First-principles data

Compound  System  Functional  Remark  Result
SiO₂(101) surface (α-cristobalite) bearing 4.9 OH/nm² as single silanols  reaction O-SnCl* + Sb(SiMe3)3 → O-Sn(Sb(SiMe3)2)* + SiMe3Cl (ligand swap with a co-reactant; following O-H* + SnCl2 → O-SnCl* + HCl; the grafted Sn is bonded to one O and one OH of the surface), lateral cell area of 1.63 nm²  r²SCAN+rVV10  not checked against measurements  activation energy with respect to the adsorbed reactant 1.33 eV; transition state energy with respect to the isolated reactants 0.17 eV; activation energy of the reverse reaction starting from the adsorbed products 0.79 eV
Ge(111) with one H bonded to every outermost Ge atom  etch step (*Ge)3Ge(NH2) + HF(g) → (*Ge)2GeF(NH2) + *GeH (HF breaking the Ge-Ge back bond), A = 1.25 nm² per surface cell  HSE06-D3(BJ)//r²SCAN+rVV10  r2SCAN+rVV10 missed its lab check on barriers; a higher saddle may lie on the way; a lower path may exist  reaction barrier with respect to the adsorbed reactant 2.52 eV; TS energy relative to separated reactants 1.90 eV; activation energy of the reverse reaction 1.30 eV
NH₂/NH-terminated β-Si₃N₄(0001) (6.0 NH₂/nm², 6.0 NH/nm²)  etch step (*N)2(*NH)TiF + HF(g) → (*N)2TiF2···*NH2 (HF adding across the Ti-N back bond (to *NH); Ti in place of the reacting Si atom), 1.50 nm² slab model  r²SCAN+rVV10  this method missed its lab check on barriers  reaction barrier measured from the adsorbed initial state 0.65 eV; barrier height relative to the separated reactants -0.11 eV; reverse barrier height 0.94 eV
Si(100)-2×1 fully terminated by H–Si–Si–H dimers  reaction Si-H* + Ga(NMe2)3 → Si-Ga(NMe2)2* + HNMe2 (ligand exchange on a hydrogen-ended surface), lateral cell size 1.18 nm²  RPBE//r²SCAN+rVV10  not checked against measurements  ΔE‡ relative to the adsorbed reactants 0.53 eV; E_TS relative to the separated reactants 1.03 eV; E_a,rev (from adsorbed products) 1.21 eV; effective activation barrier E_eff (maximum height of any state above any preceding state, desorption included) 1.03 eV